DFT results

rev-vdW-DF2 run on reaction Ru(acac)2(CO)2(g) + 19/3 O3(g) → Ru(s) + 6 CO2(g) + 6 CO(g) + 7 H2O(g), acac: acetylacetonate (remark: this method missed its lab check, putting depositions too far uphill) finished: ΔE_rxn (electronic) = -40.39 eV, ΔrG at 200 °C, pi = 1 bar for every gas = -48.87 eV, ΔrG at 300 °C, pi = 1 bar for every gas = -50.58 eV, ΔrG at 400 °C, pi = 1 bar for every gas = -52.27 eV
optB88-vdW//rev-vdW-DF2 run on reaction MoOCl4(g) + 2 H2O(g) → Mo(s) + 3/2 O2(g) + 4 HCl(g) (remark: this method missed its lab check, putting depositions too far uphill) finished: ΔE_rxn (electronic) = 8.31 eV, ΔrG at 200 °C, pi = 1 bar for every gas = 6.35 eV, ΔrG at 300 °C, pi = 1 bar for every gas = 6.03 eV, ΔrG at 400 °C, pi = 1 bar for every gas = 5.70 eV